When In2Lu [P6/mmm] is calculated with DFT (PBEsol), the logarithmic mean energy of the phonons that couple is 7.9 meV, the London penetration depth without defects is 48 nm, the coherence length without defects is 2087 nm and the product of λ and the phonons' mean square energy is 44 meV². We ran DFT (PBEsol) on ordered SrGa0.5Al0.5Si [Pmm2] and found that its logarithmic mean energy of the phonons that couple is 8.0 meV, its London penetration depth without defects is 72 nm, its coherence length without defects is 61 nm, its spread of the superconducting gap over the Fermi surface is 41 % and its product of λ and the phonons' mean square energy is 186 meV². When CuBaSi [P-6m2] is calculated with DFT (PBEsol), the logarithmic mean energy of the phonons that couple is 12.8 meV, the London penetration depth without defects is 57 nm, the coherence length without defects is 303 nm, the spread of the superconducting gap over the Fermi surface is 75 % and the product of λ and the phonons' mean square energy is 148 meV². We ran DFT (PBEsol) on ThCr2Si2-type BaRu2As2 [I4/mmm] and found that its logarithmic mean energy of the phonons that couple is 13.7 meV and its product of λ and the phonons' mean square energy is 70 meV². When Ir2SrGeAs [I4mm] is calculated with DFT (PBEsol), the logarithmic mean energy of the phonons that couple is 10.8 meV, the London penetration depth without defects is 63 nm, the coherence length without defects is 1399 nm and the product of λ and the phonons' mean square energy is 99 meV². When ordered RaSr0.5Ca0.5 [F-43m] is calculated with DFT (PBEsol), the logarithmic mean energy of the phonons that couple is 4.0 meV and the product of λ and the phonons' mean square energy is 13 meV². When Ti2MoHg [Fm-3m] is calculated with DFT (PBEsol), the logarithmic mean energy of the phonons that couple is 17.4 meV, the London penetration depth without defects is 53 nm, the coherence length without defects is 3732 nm, the product of λ and the phonons' mean square energy is 166 meV² and the depairing current density without defects is 1 MA/cm². We ran DFT (PBEsol) on Cd6In5 [P4/mmm] and found that its logarithmic mean energy of the phonons that couple is 4.8 meV, its London penetration depth without defects is 37 nm, its coherence length without defects is 406 nm, its spread of the superconducting gap over the Fermi surface is 21 % and its product of λ and the phonons' mean square energy is 45 meV². When Nb2BAs [P63/mmc] is calculated with DFT (PBEsol), the logarithmic mean energy of the phonons that couple is 28.9 meV, the product of λ and the phonons' mean square energy is 502 meV² and the thermodynamic critical field at 0 K is 0 mT. We ran DFT (PBEsol) on ZrP [Fm-3m] and found that its logarithmic mean energy of the phonons that couple is 17.9 meV, its London penetration depth without defects is 38 nm, its coherence length without defects is 176 nm, its spread of the superconducting gap over the Fermi surface is 62 %, its product of λ and the phonons' mean square energy is 324 meV² and its thermodynamic critical field at 0 K is 37 mT. When GaCu2Zr2 [P4/mbm] is calculated with DFT (PBEsol), the logarithmic mean energy of the phonons that couple is 14.5 meV, the London penetration depth without defects is 85 nm, the coherence length without defects is 798 nm and the product of λ and the phonons' mean square energy is 117 meV². We ran r2SCAN meta-GGA on Be2CuCo [P4/mmm] and found that its logarithmic mean energy of the phonons that couple is 33.4 meV and its product of λ and the phonons' mean square energy in r2SCAN is 320 meV². We ran DFT (PBEsol) on Nb2TaC3 [P63/mmc] and found that its logarithmic mean energy of the phonons that couple is 26.8 meV, its London penetration depth without defects is 62 nm, its coherence length without defects is 37 nm, its spread of the superconducting gap over the Fermi surface is 24 % and its product of λ and the phonons' mean square energy is 1255 meV². When BaAlGe [P63/mmc] is calculated with DFT (PBEsol), the logarithmic mean energy of the phonons that couple is 7.2 meV, the London penetration depth without defects is 82 nm, the coherence length without defects is 45 nm, the spread of the superconducting gap over the Fermi surface is 32 % and the product of λ and the phonons' mean square energy is 139 meV². When SrPtGe [P213] is calculated with DFT (PBEsol), the logarithmic mean energy of the phonons that couple is 10.0 meV and the product of λ and the phonons' mean square energy is 39 meV². When BiCdHf [P4/nmm] is calculated with DFT (PBEsol), the logarithmic mean energy of the phonons that couple is 9.6 meV and the product of λ and the phonons' mean square energy is 27 meV². When Au3Na2Si [R-3m] is calculated with DFT (PBEsol), the logarithmic mean energy of the phonons that couple is 11.5 meV, the London penetration depth without defects is 38 nm, the coherence length without defects is 1382 nm and the product of λ and the phonons' mean square energy is 135 meV². We ran DFT (PBEsol) on HgTi2C [P63/mmc] and found that its logarithmic mean energy of the phonons that couple is 23.0 meV and its product of λ and the phonons' mean square energy is 328 meV². When TaHfCa2N4 [R-3m] is calculated with DFT (PBEsol), the logarithmic mean energy of the phonons that couple is 18.7 meV, the London penetration depth without defects is 80 nm, the coherence length without defects is 42 nm, the spread of the superconducting gap over the Fermi surface is 19 % and the product of λ and the phonons' mean square energy is 966 meV². We ran DFT (PBEsol) on YRhSi2 [Cmcm] and found that its logarithmic mean energy of the phonons that couple is 15.7 meV, its London penetration depth without defects is 50 nm, its coherence length without defects is 151 nm, its spread of the superconducting gap over the Fermi surface is 27 % and its product of λ and the phonons' mean square energy is 330 meV². When Cu3Au-type InLa3 is calculated with DFT (PBEsol), the logarithmic mean energy of the phonons that couple is 6.5 meV, the London penetration depth without defects is 80 nm, the coherence length without defects is 12 nm, the spread of the superconducting gap over the Fermi surface is 23 % and the product of λ and the phonons' mean square energy is 103 meV². When LuScS2 [I41/amd] is calculated with DFT (PBEsol), the logarithmic mean energy of the phonons that couple is 14.0 meV, the London penetration depth without defects is 40 nm, the coherence length without defects is 90 nm, the spread of the superconducting gap over the Fermi surface is 51 % and the product of λ and the phonons' mean square energy is 273 meV². When RhH2 [P63mc] is calculated with DFT (PBEsol), the logarithmic mean energy of the phonons that couple is 23.4 meV, the London penetration depth without defects is 41 nm, the coherence length without defects is 4218 nm and the product of λ and the phonons' mean square energy is 1565 meV². When Cd2Rh [P4/mmm] is calculated with DFT (PBEsol), the logarithmic mean energy of the phonons that couple is 10.9 meV and the product of λ and the phonons' mean square energy is 28 meV².